Within DFT-r2SCAN, an O atom (of a hydroxyl; neighbours Ga at 1.87 Å (which has 4 O), Zn at 2.06 Å (4 O), Ga at 2.32 Å (6 O); H at 0.979 Å; 0.98 Å from the defect) at an O vacancy holding two H (charge +2; as one H on metal and a hydroxyl; the missing O was bonded to 2 Ga and 1 Zn; nearest metals Ga at 1.7 Å, Zn at 2.0 Å, Ga at 2.5 Å, Zn at 2.9 Å and Ga at 3.1 Å) in amorphous Ga-Zn-O with Ga:Zn = 2:1 (remark: not checked against measurements; a learned potential made the glass; includes a lasting rearrangement of the glass; without the cell's charged background, about 0.2 eV higher per unit of positive charge; with the core hole its sign may differ) is found to have an initial-state chemical shift of the O 1s binding energy from its mean in the defect-free film of 1.17 eV and a defect-induced initial-state shift in the O 1s binding energy of the same atom of 1.53 eV. An O atom (bonded to 1 In and 2 Ga; 1.77 Å from the defect) at interstitial H (charge +1; as a hydroxyl; nearest metals Ga at 2.5 Å, In at 2.6 Å, Ga at 2.6 Å, In at 2.7 Å and In at 2.9 Å) in amorphous In-Ga-O with In:Ga = 1:2 was studied in DFT-r2SCAN (remark: not checked against measurements; a learned potential made the glass; without the cell's charged background, about 0.2 eV higher per unit of positive charge; with the core hole its sign may differ), where its initial-state chemical shift of the O 1s binding energy from its mean in the defect-free film equals 0.82 eV and its defect-induced initial-state shift in the O 1s binding energy of the same atom equals 0.20 eV. An O atom (neighbours Ga at 1.88 Å (which has 5 O), Zn at 1.91 Å (4 O), Zn at 1.98 Å (5 O), Zn at 2.34 Å (5 O)) in amorphous Ga-Zn-O with Ga:Zn = 1:1 (defect-free, melt-quenched sample 4) was studied in DFT-r2SCAN (remark: not checked against measurements; a learned potential made the glass), where its initial-state chemical shift of the O 1s binding energy from its mean in the defect-free film equals -0.19 eV. An O atom (bonded to 2 In and 1 Ga; 3.36 Å from the defect) at an O vacancy holding two H (charge 0; as two H on metals; the missing O was bonded to 2 In and 1 Ga; nearest metals Ga at 1.9 Å, In at 2.0 Å, In at 2.1 Å, In at 3.4 Å and In at 3.8 Å) in amorphous In-Ga-O with In:Ga = 2:1 was studied in DFT-r2SCAN (remark: not checked against measurements; a learned potential made the glass; the structure isn't a minimum in HSE06; includes a lasting rearrangement of the glass; with the core hole its sign may differ), where its initial-state chemical shift of the O 1s binding energy from its mean in the defect-free film equals -0.47 eV and its defect-induced initial-state shift in the O 1s binding energy of the same atom equals -0.02 eV. An O atom (bonded to 4 Zn; 2.46 Å from the defect) at an O vacancy (charge 0; the missing O was bonded to 1 Ga and 2 Zn; nearest metals Zn at 1.3 Å, Ga at 1.6 Å, Zn at 2.2 Å, Zn at 3.4 Å and Ga at 3.4 Å) in amorphous Ga-Zn oxide (Ga:Zn = 1:2) was studied in DFT-r2SCAN (remark: not checked against measurements; a learned potential made the glass; with the core hole its sign may differ), where its initial-state chemical shift of the O 1s binding energy from its mean in the defect-free film equals -0.38 eV and its defect-induced initial-state shift in the O 1s binding energy of the same atom equals 0.41 eV. Within DFT-r2SCAN, an O atom (bonded to 2 Ga and 1 Zn; 2.69 Å from the defect) at an O vacancy (charge 0; the missing O was bonded to 3 Ga; nearest metals Ga at 1.5 Å, Ga at 1.6 Å, Ga at 2.6 Å, Ga at 3.5 Å and Zn at 3.5 Å) in a-InGaZnO (In:Ga:Zn = 1:4:1) (remark: not checked against measurements; a learned potential made the glass; with the core hole its sign may differ) is found to have an initial-state chemical shift of the O 1s binding energy from its mean in the defect-free film of -0.50 eV and a defect-induced initial-state shift in the O 1s binding energy of the same atom of 0.38 eV. An O atom (bonded to 2 Ga and 1 Zn; 2.68 Å from the defect) at an O vacancy holding one H (charge +1; as H on metal; the missing O was bonded to 2 Ga and 1 Zn; nearest metals Ga at 1.7 Å, Zn at 2.0 Å, Ga at 2.5 Å, Ga at 2.8 Å and Ga at 3.2 Å) in amorphous Ga-Zn-O with Ga:Zn = 5:1 was studied in DFT-r2SCAN (remark: not checked against measurements; a learned potential made the glass; without the cell's charged background, about 0.2 eV higher per unit of positive charge; with the core hole its sign may differ), where its initial-state chemical shift of the O 1s binding energy from its mean in the defect-free film equals -0.07 eV and its defect-induced initial-state shift in the O 1s binding energy of the same atom equals -0.02 eV. Within DFT-r2SCAN, an O atom (bonded to 3 In; 1.62 Å from the defect) at interstitial H (charge -1; as a hydroxyl; nearest metals Zn at 2.5 Å, In at 2.7 Å, In at 2.9 Å, In at 2.9 Å and In at 3.1 Å) in amorphous In-Zn-O with In:Zn = 5:1 (remark: not checked against measurements; a learned potential made the glass; it may ionize in a larger cell; metals trap two of the electrons, and in HSE06 such forms are almost never as stable as charge +1; includes a lasting rearrangement of the glass; without the cell's charged background, about 0.2 eV higher per unit of positive charge; with the core hole its sign may differ) is found to have an initial-state chemical shift of the O 1s binding energy from its mean in the defect-free film of -0.22 eV and a defect-induced initial-state shift in the O 1s binding energy of the same atom of 0.20 eV. Within DFT-r2SCAN, an O atom (bonded to 3 In; to 4 In without the defect; 2.58 Å from the defect) at an O vacancy with one H 3.2 Å away (charge -1; as H on metal; the missing O was bonded to 3 In and 1 Ga; the metals nearest to the vacant site are Zn at 1.4 Å, In at 1.8 Å, In at 2.3 Å, Ga at 3.0 Å and Ga at 3.5 Å) in amorphous InGaZnO4 of low density (5.53 g/cm³) (remark: not checked against measurements; a learned potential made the glass; metals trap two of the electrons, and in HSE06 such forms are almost never as stable as charge +1; includes a lasting rearrangement of the glass; without the cell's charged background, about 0.2 eV higher per unit of positive charge; with the core hole its sign may differ) is found to have an initial-state chemical shift of the O 1s binding energy from its mean in the defect-free film of 0.12 eV and a defect-induced initial-state shift in the O 1s binding energy of the same atom of 0.28 eV. An O atom (bonded to 1 Ga and 2 Zn; 2.87 Å from the defect) at an O vacancy holding one H (charge +1; as H on metal; the missing O was bonded to 1 Ga and 2 Zn; nearest metals Ga at 1.8 Å, Zn at 1.9 Å, Zn at 2.1 Å, Zn at 2.9 Å and Ga at 3.3 Å) in a-InGaZnO (In:Ga:Zn = 2:1:3) was studied in DFT-r2SCAN (remark: not checked against measurements; a learned potential made the glass; without the cell's charged background, about 0.2 eV higher per unit of positive charge; with the core hole its sign may differ), where its initial-state chemical shift of the O 1s binding energy from its mean in the defect-free film equals 0.18 eV and its defect-induced initial-state shift in the O 1s binding energy of the same atom equals 0.12 eV.